* amorphous SiO2 with 4.1 OH per nm², carrying the product of O-H* + MoOCl4 → O-MoOCl3* + HCl, reaction MoOCl3* + H2 → MoHOCl2* + HCl, 1.45 nm² cell: rev-vdW-DF2//r²SCAN+rVV10 (remark: not checked against measurements; one patch of a glass that a learned potential made; the slab has a lower form) activation energy E<sub>a</sub> referenced to the adsorbed state 1.26 eV, transition-state energy relative to the separated reactants 1.24 eV, reaction energy from the separated reactants to the adsorbed products 0.66 eV, energy of the separated products relative to the separated reactants 1.02 eV, energy required to desorb the gaseous product 0.35 eV
* Si(001)-(2×1):Cl with rebonded SB steps, reaction H(g) + Cl* → HCl(g) (abstraction by a radical) at a surface Si atom that is rebonded to a step, 4.73 nm² surface cell: HSE06-D3(BJ)//r²SCAN+rVV10 with a ωB97M-V cluster correction (remark: r2SCAN+rVV10 missed its lab check on barriers) E<sub>a</sub> (relative to the adsorbed state) 0.53 eV, transition-state energy relative to the separated reactants 0.53 eV, E<sub>a</sub>,rev (from adsorbed products) 0.97 eV, overall energy barrier including desorption (largest rise from any state to a later one) 0.53 eV
* H-covered Si<sub>0.5</sub>Ge<sub>0.5</sub>(100)-(2×1) in which both atoms of every dimer carry one H each, reaction Ge-H* + SiHCl3 → Ge-SiHCl2* + HCl, 1.22 nm² supercell: optB88-vdW//r²SCAN+rVV10 (remark: r2SCAN+rVV10 missed its lab check on barriers; one random arrangement of the alloy; other bonds change too) activation energy E<sub>a</sub> referenced to the adsorbed state 1.62 eV, transition-state energy relative to the separated reactants 1.19 eV
* (0001)-oriented α-Al<sub>2</sub>O<sub>3</sub> with a hydroxylated surface, 15.3 bridge-bonded OH per nm², reaction O-H* + O-ZrCl3* → (O)2ZrCl2* + HCl (later ligand exchange; following O-H* + ZrCl4 → O-ZrCl3* + HCl; the grafted Zr is bonded to one O and two OH of the surface), 1.37 nm² surface cell: ωB97M-V//r²SCAN+rVV10 (remark: r2SCAN+rVV10 missed its lab check on barriers; other bonds change too) reaction barrier 1.71 eV, reverse activation energy from an intermediate 0.70 eV, overall energy barrier including desorption (largest rise from any state to a later one) 2.04 eV
* β-Si<sub>3</sub>N<sub>4</sub>(0001) surface terminated with 6.0 OH nm⁻² and 6.0 NH nm⁻², reaction O-H* + Ru(EtCp)(NC4H4) → O-Ru(EtCp)* + pyrrole (Ru(EtCp)(NC4H4) = (ethylcyclopentadienyl)(pyrrolyl)ruthenium), 1.50 nm² supercell: r²SCAN+rVV10 (remark: this method missed its lab check on barriers; the slab has a lower form) activation energy E<sub>a</sub> referenced to the adsorbed state 1.16 eV, transition-state energy relative to the separated reactants 0.10 eV
* otherwise bare AlAs(110), reaction C2H5* → H* + C2H4(g) (β-hydride elimination; the group's β H atom goes to a surface As atom that is bonded to its site) at two bonded surface atoms (Al-C2H5 and bare As), 1.36 nm² surface cell: RPBE//r²SCAN+rVV10 (remark: not checked against measurements) reaction barrier 1.49 eV, E<sub>a</sub>,rev (from adsorbed products) 0.43 eV, overall energy barrier including desorption (largest rise from any state to a later one) 1.49 eV
* a-HfO<sub>2</sub> with a surface OH coverage of 6.7 per nm², reaction HfCp2Me2 → Hf(C5H5)2Me* + Me* (HfCp2Me2 = bis(cyclopentadienyl)dimethylhafnium), 1.19 nm² supercell: ωB97M-V//r²SCAN+rVV10 (remark: r2SCAN+rVV10 missed its lab check on barriers; a lower path may exist; one patch of a glass that a learned potential made) activation energy E<sub>a</sub> referenced to the adsorbed state 1.31 eV, transition-state energy relative to the separated reactants 0.00 eV
* H-covered 4H-SiC(0001), reaction Al(CH3)3(g) + H* → Al(CH3)2* + CH4(g) (exchange with a surface group; the two bonds swap partners) at a surface Si atom, 0.98 nm² cell: ωB97M-V//r²SCAN+rVV10 (remark: not checked against measurements) E<sub>a</sub> (relative to the adsorbed state) 1.89 eV, transition-state energy relative to the separated reactants 1.43 eV, E<sub>a</sub>,rev (from adsorbed products) 1.89 eV, overall energy barrier including desorption (largest rise from any state to a later one) 1.89 eV
* clean AlN(0001) (2×2) Al-adatom surface, reaction NH3(g) → NH2* + H* (dissociative adsorption; NH2 goes to the Al rest atom and H to the Al adatom) at an adatom and the nearest rest atom (bare Al and bare Al), 1.00 nm² supercell: rev-vdW-DF2//r²SCAN+rVV10 (remark: r2SCAN+rVV10 missed its lab check on barriers) forward barrier from the adsorbed state 0.85 eV, transition-state energy relative to the separated reactants -1.09 eV, activation barrier for the reverse reaction 0.87 eV
* clean Mo(110) surface, reaction PhCOOH → C7H5O2* + H* (by C-H scission; PhCOOH = benzoic acid), 1.12 nm² supercell: RPBE//r²SCAN+rVV10 (remark: r2SCAN+rVV10 missed its lab check on barriers) activation energy E<sub>a</sub> referenced to the adsorbed state 1.02 eV, transition-state energy relative to the separated reactants -0.48 eV
* hydrogen-covered germanium (001) 2×1 surface, reaction Ge2H6(g) + H* → GeH3* + GeH4(g) (exchange with a surface group; the molecule's Ge atom gives one of its own H atoms to the leaving group, and takes the surface's) at a surface Ge atom, 2.56 nm² surface cell: r²SCAN+rVV10 (remark: not checked against measurements) E<sub>a</sub> (relative to the adsorbed state) 1.63 eV, transition-state energy relative to the separated reactants 1.25 eV, E<sub>a</sub>,rev (from adsorbed products) 1.75 eV, overall energy barrier including desorption (largest rise from any state to a later one) 1.63 eV